crystal; space group; system; theory; remark; result
amorphous InGaZnO4 generated with a cooling rate of 3 K/ps; -; "O atom (bonded to 1 In, 1 Ga and 1 Zn; 2.29 Å from the defect) at interstitial H (charge -1; as a hydroxyl; nearest metals Ga at 2.4 Å, Ga at 2.5 Å, Zn at 2.5 Å, Ga at 2.8 Å and In at 2.8 Å)"; HSE06 on r2SCAN geometries; "such values missed their lab check; a learned potential made the glass; the structure isn't a minimum in HSE06; metals trap two of the electrons, and in HSE06 such forms are almost never as stable as charge +1; includes a lasting rearrangement of the glass"; ¹⁷O quadrupole coupling constant (C_Q) 5.99 MHz
Ruddlesden-Popper-type Ba3Ti2O7; -; stress-free, space group Fmm2, the ideal Ruddlesden-Popper cell's axes a ≤ b; DFT-LDA; "not checked against measurements; functionals disagree on how polar it is"; "average a-axis polar displacement of titanium atoms 0.039 angstrom; site-averaged Ti polar displacement δb 0.039 angstrom; site-averaged Ti polar displacement δc 0.000 angstrom"
the reaction N2* → 2 N* on Ni(111); -; -; rev-vdW-DF2; not checked against measurements; surface reaction energy ΔE, each adsorbate in its own cell 0.00 eV
CuAl2; I4/mcm; dissolved Na, rich limits set by the pure elements or spontaneous vacancies, ignoring other compounds; r2SCAN meta-GGA; "this method missed its lab check; this route is in doubt"; "activation energy for Al-vacancy-mediated diffusion at equilibrium under Cu-rich conditions, referenced to the most stable site 1.64 eV; Al-rich equilibrium activation enthalpy of diffusion via V_Al, with its most stable site as the zero of energy 1.88 eV"
In substituting for one Rh atom 4.5 Å beneath the stepped Rh(211) surface; -; -; RPBE on rescaled rev-vdW-DF2 geometries; the same calculation in rev-vdW-DF2 missed its lab check on pure metals; In-on-Rh defect formation energy E_f (chemical potentials: gas-phase InH3 − 3/2 H2 for In, elemental solid for Rh) -1.75 eV
clean Mo(110); -; "reaction SiMe2(C2H4CF3)(NMe2) → C7H15F3NSi* + H* (by C-H scission; SiMe2(C2H4CF3)(NMe2) = (dimethylamino)dimethyl(3,3,3-trifluoropropyl)silane), 1.12 nm² cell"; RPBE//r2SCAN+rVV10; not checked against measurements; ΔE_rxn (separated reactants → adsorbed products) 0.07 eV
bare W(110); -; "reaction [C3H7O]* + HfCl4 → Cl* + [C3H7O]HfCl3 at a full inhibitor layer of isopropanol (bound by iPrOH → C3H7O* + ½ H2; 4.0 per nm²), 1.48 nm² cell"; r2SCAN+rVV10; not checked against measurements; ΔE_rxn (separated reactants → adsorbed products) -1.03 eV
one F atom replacing one O atom in amorphous In-Ga-Zn oxide (In:Ga:Zn atomic ratio 2:2:1); -; at an O site originally bonded to Ga at 1.87 Å, Ga at 1.90 Å, In at 2.33 Å, Fermi level at the conduction band minimum, against ½F2 and ½O2; r2SCAN meta-GGA; "a learned potential made the glass; not checked against measurements; one site in one model; in a larger cell the conduction band may take its electrons"; formation energy of the defect in the -1 charge state 1.40 eV
pre-reactive complex for the protonolysis reaction MoO2Br2 + H2O2 → MoO2(OOH)Br + HBr in the gas phase; -; singlet; r2SCAN-D4//ωB97X-D3(BJ); not checked against measurements; enthalpy relative to the separated reactants at 298 K -36.2 kJ mol⁻¹
monoclinic hafnium(IV) oxide; -; cobalt substituting for hafnium (Co_Hf), charge 0, spin 5/2, about C1 symmetry, nucleus: O with 1 Co at 2.11 Å and 3 Hf at 2.14 to 2.26 Å, 2.11 Å from the atom with the most spin; PBEsol on HSE06 geometries; a lower, rearranged state exists; "isotropic part of the ¹⁷O hyperfine tensor -8.48 MHz; anisotropic ¹⁷O hyperfine coupling constant b (A∥ = a + 2b) -3.87 MHz; ¹⁷O CQ -1.91 MHz; spin density integrated over the atom's Voronoi cell 0.146 electrons"
HF-adsorbed MgO(100) (surface density 17.0 HF nm⁻², no preadsorbed species); -; removal of one surface atom as H2O(g), 1.41 nm² cell; rev-vdW-DF2//r2SCAN+rVV10; "not checked against measurements; a rebuilt layer, which a real surface needn't reach; an upper bound"; energy of removal at the most favourable site found, using surface ligands where any are needed 0.80 eV
amorphous ternary oxide containing indium and gallium in a mole ratio of 3 to 1; -; "In atom (bonded to 5 O; 3.94 Å from the defect) at interstitial H (charge +1; as a hydroxyl; nearest metals In at 2.6 Å, In at 2.7 Å, In at 2.8 Å, Ga at 2.9 Å and In at 3.5 Å)"; HSE06 on r2SCAN geometries; "such values missed their lab check, which had only other elements; a learned potential made the glass"; ¹¹⁵In quadrupolar coupling constant C_Q -163 MHz
an extra Ru atom in porous organosilicate glass (SiCOH) with two methyl groups to three Si; -; charge +1, mean over cells; HSE06 on r2SCAN geometries; "not checked against measurements; the glass is a bond-switching model; a saddle is unconfirmed"; Em (10 Å, from lowest-energy site) 0.77 eV
pseudomorphic Ir on bare WC(0001), ending in W; -; -; rev-vdW-DF2; the same calculation in r2SCAN+rVV10 missed its lab check on wetting; "energy cost per film atom of growing monolayer 1 from strain-free bulk metal (negative when wetting is favoured) -0.88 eV; energy per atom to add ML 2, referenced to strain-free bulk metal 0.61 eV; energy per atom to add ML 3, referenced to strain-free bulk metal 0.18 eV; surface energy change Δγ at 1 ML, with the film metal referenced to its bulk -1.93 J/m^2; average energy per atom to desorb the whole first monolayer as free atoms 8.59 eV"
α-quartz SiO2; P3221; As on Si's site next to interstitial O, charge 0, spin 1/2, about C1 symmetry, nucleus: O with 1 Si at 1.61 Å and 1 As at 1.75 Å, 2.4 Å from the atom with the most spin; PBEsol on HSE06 geometries; -; "isotropic part of the ¹⁷O hyperfine tensor -2.92 MHz; anisotropic ¹⁷O hyperfine coupling constant b (A∥ = a + 2b) -10.2 MHz; ¹⁷O CQ -6.90 MHz; spin density integrated over the atom's Voronoi cell 0.055 electrons"
amorphous Si3N4 film surface with NH2 and NH site densities of 4.3 and 4.3 nm⁻², respectively; -; "MoOF4 adsorbed on a full inhibitor layer of acetylacetone (enol) (bound by Hacac + NH2* → C5H7O2* + NH3; 3.4 per nm²), 1.16 nm² cell"; r2SCAN+rVV10; "not checked against measurements; one patch of a glass that a learned potential made; the slab has a lower form"; molecular ΔE_ads (negative for binding) -1.31 eV